Computed values

* amorphous SiO<sub>2</sub> with a surface OH density of 4.1 nm⁻², band of the antisymmetric Si-C stretch of CH3 bonded to Si (mixed with the rock of CH3 bonded to Si; skeletal bend at Si bonded to two C, N and O; one mode per cell) at the reacting site after the step O-H* + SiMe3(NEt2) → O-SiMe2(NEt2)* + CH4, in-plane cell area of 1.5 nm²: r2SCAN+rVV10 (remark: not checked against measurements; one small patch, and a learned potential made the glass; the product may have lower forms) IR band intensity per simulation cell (electric field along the surface normal) 0.4 km/mol